Computed values

[transition-state theory on r²SCAN+rVV10 (no better than guessing on published processes)] bare Mo(110) versus amorphous SiO2 with 4.1 OH per nm², initial uptake of Mo(CO)6 after the inhibitor benzenethiol (100 Pa; a full layer wherever it stays), precursor at 10 Pa (remark: this method missed its lab check on sticking probabilities; first steps on ideal surfaces, not a film's selectivity; one patch of a glass that a learned potential made; the slab has a lower form; this approach missed its lab check on selectivity; uptake on Mo(110) may be too high): orders of magnitude by which uptake on Mo(110) is faster than on SiO2 at 150 °C = 3.7, orders of magnitude by which uptake on Mo(110) is faster than on SiO2 at 250 °C = 2.4, orders of magnitude by which uptake on Mo(110) is faster than on SiO2 at 350 °C = 1.5
[r²SCAN] N dopant at the O site of amorphous In-Zn-O with cation ratio In:Zn = 2:1, charge +1, as N bonded to an O, with O bonded to Zn at 2.01 Å, In at 2.11 Å, and N bonded to In at 2.14 Å, In at 2.15 Å, In at 2.30 Å (remark: a learned potential made the glass): O-N bond length = 1.491 Å, highest harmonic LVM wavenumber of the defect in a rigid host = 806 cm-1, net atomic charge of that O from Bader analysis = -0.88 e, net atomic charge of that N from Bader analysis = -0.83 e
[PBEsol on r²SCAN geometries] carbon (space group Fd-3m), slip by 1/2[1-10] on the (111) plane, shuffle set, p = 10×10²⁰ cm⁻³ (remark: not checked against measurements): γ_us (normal relaxation only) = 9487 mJ/m²
[PBEsol with spin–orbit coupling + Landauer transport] Σ37 (610)[001] symmetric tilt grain boundary in bcc W (remark: the same calculation in r2SCAN missed its lab check): resistance-area product = 0.849 fΩ m², 1 − T̄ (T̄ = mean electron transmission probability) = 40.9 %, area-normalized Landauer conductance = 0.4817 ×10¹⁵ S/m²
[transition-state theory on optB88-vdW//r²SCAN+rVV10] bare Cu(111), (cyclopentadienyl)tris(dimethylamido)hafnium adsorbed on a full inhibitor layer of benzotriazole (bound by benzotriazole → C6H4N3* + ½ H2; 4.7 per nm²), less one molecule per cell,, 1.48 nm² cell, gas at 10 Pa (remark: not checked against measurements; with estimated vibrations): log10 of the equilibrium site occupancy (fraction of sites) by the intact molecule at 250 °C, neglecting reactions = -6.0
[HSE06 on r²SCAN geometries] indium zinc oxide (amorphous, 1 In per 1 Zn), Zn atom (bonded to 5 O; 3.79 Å from the defect) at an O vacancy holding two H (charge +2; as one H on metal and a hydroxyl; the missing O was bonded to 3 In and 1 Zn; nearest metals Zn at 1.9 Å, In at 2.2 Å, In at 2.2 Å, In at 2.7 Å and Zn at 3.3 Å) (remark: such values missed their lab check; a learned potential made the glass; the structure isn't a minimum in HSE06): ⁶⁷Zn NQCC (C_Q) = -17.0 MHz
[r²SCAN + Landauer transport] Σ7 (321)[-111] symmetric tilt grain boundary in CsCl-type RuAl (remark: this method missed its lab check on pure metals' clean boundaries): resistance-area product = 1.12 fΩ m², 1 − T̄ (T̄ = mean electron transmission probability) = 60.5 %, area-normalized Landauer conductance = 0.5407 ×10¹⁵ S/m²
[r²SCAN-D4//ωB97X-D3(BJ)] the gas-phase dissociation W(NtBu)2(NMe2)2 → W(NtBu)2(NMe2) + NMe2 (remark: not checked against measurements): bond dissociation energy at 0 K = 3.52 eV
[r²SCAN ΔSCF] amorphous In-Ga-Zn-O (In:Ga:Zn = 10:1:1), O atom (neighbours In at 2.13 Å (which has 6 O), In at 2.16 Å (5 O), In at 2.16 Å (6 O), In at 2.23 Å (5 O); 2.61 Å from the defect) at interstitial H (charge -1; as H on metal; nearest metals In at 1.8 Å, In at 2.1 Å, In at 2.8 Å, In at 2.8 Å and In at 2.8 Å) (remark: not checked against measurements; a learned potential made the glass; usually not the lowest form at this charge; without the cell's charged background, about 0.2 eV higher per unit of positive charge): O 1s core-level binding energy shift relative to the O average in the defect-free film = 0.10 eV
[r²SCAN + one-dimensional multiphonon theory with HSE06 coupling] elemental silicon, complex formed by the O interstitial and the H interstitial, net spin moment: 0 μB for charge +1, 1 μB for charge 0 (remark: one charge is never the lowest (negative U); from an extrapolated curve; other routes probably dominate; such values missed their lab check badly, and real capture can be far faster): hole trapping cross-section at 300 K, direct multiphonon mechanism, trap charge 0 before capture = 5.6e-24 cm²
[r²SCAN+rVV10] Cr(CO)6 on hydroxylated α-Al2O3(0001) with 15.3 bridging OH per nm², non-dissociative adsorption, θ = 0.73 nm⁻²: net Bader charge of the adsorbate = -0.01 e, vacuum level shift ΔE_vac due to adsorption = -0.11 eV
[rev-vdW-DF2//r²SCAN+rVV10] Pt(111) with 3.7 F per nm² on its terrace, etch step *PtF4 + *F → PtF5(g) (the Pt is an adatom, and takes F from the terrace), 1.07 nm² cell (remark: not checked against measurements; its electronic state is in doubt): reaction energy, final state the adsorbed product in its most stable form found = 0.53 eV